First-principles data

Within Boltzmann equation in PET-MAD, on a structure that the potential relaxed and DFT didn't, TiCu4Se4 in R3m (temperature: 300) is found to have a κC/(κP + κC) at 300 K (phonon BTE, ML potential) of 8.04 %, a four-phonon scattering fraction for heat-carrying phonons at 300 K (BTE, MLIP) of 14.6 %, a MFP below which phonons contribute 50% of κ_lat at 300 K (ML potential, BTE) of 46.2 nm, a MLIP lattice thermal conductivity in the a direction at 300 K from the phonon BTE of 1.64 W/m·K, a κL along b at 300 K (BTE, MLIP) of 1.64 W/m·K and a lattice thermal conductivity along the c axis at 300 K (BTE, MLIP) of 1.19 W/m·K.
Within r2SCAN+rVV10, Mo2SiSe2S4 in P-3m1 is found to have a computed minimum vertical gap between the valence and conduction bands of 1.60 eV.
Within r2SCAN+rVV10, Sb6Te2Se in P-3m1 (remark: metallic, and in good metals electrons carry most of the heat) is found to have an average sound velocity vm of 1.71 km/s, a longitudinal sound velocity along the fastest direction of 3.46 km/s, a minimum acoustic velocity v_min over all propagation directions of 1.24 km/s, a polycrystalline acoustic impedance of 16.6 MRayl and an amorphous limit of the lattice thermal conductivity at 300 K from the Cahill model of 0.32 W/m·K.
AlRu2Si in Fm-3m was studied in r²SCAN, where its volume equals 12.6 Å³/atom.
Within r2SCAN+rVV10, Na2MgBi2 in P4/nmm is found to have a total magnetic moment per atom of 0.00 μB/atom.
Within r2SCAN+rVV10, Sb2Te3 in C2/m is found to have a r2SCAN Boltzmann-transport lattice thermal conductivity κl along the best-conducting direction at 300 K of 1.86 W/m·K.
Tm3Ca2As3TeS in Cm (temperature: 300) was studied in Boltzmann equation in r2SCAN, where its mean phonon thermal conductivity at 300 K calculated with the r2SCAN functional equals 4.49 W/m·K, its worst-direction phonon thermal conductivity kph at 300 K (Boltzmann transport, r2SCAN) equals 3.22 W/m·K, its κL,max/κL,min at 300 K (r2SCAN, BTE) equals 1.93, its mean fractional phonon linewidth ⟨Γ/ω⟩ at T = 300 K from r²SCAN equals 1.3 % and its coherence fraction κC/(κP + κC) at 300 K from r2SCAN BTE calculations equals 2.91 %.
Within r²SCAN, TiHf3O8(100) surface in I-42m is found to have a surface energy γ of 1.57 J m⁻².
VMgS2 in R-3m was studied in r2SCAN+rVV10, where its total magnetic moment per atom equals 0.00 μB/atom.
Within r2SCAN, quasi-harmonic to first order, MgTiB2O6 in R-3 is found to have a r2SCAN-calculated average linear thermal expansivity at T = 300 K of 7.5 ppm/°C, a mean αL (r²SCAN, 300–1000 K) of 9.2 ppm/°C, a thermodynamic Gruneisen parameter γth at T = 300 K from the r2SCAN meta-GGA of 1.17 and a constant-volume thermal pressure coefficient at 300 K from the r2SCAN functional of 3.26 MPa/K.
CdCa2As2 in Cmc21 was studied in HSE, where its formation enthalpy equals -1.04 eV atom⁻¹.
Within DD-r2SCANH with spin-orbit coupling, InZn2AsSe2 in Imm2 is found to have a computed electronic band gap of 1.65 eV.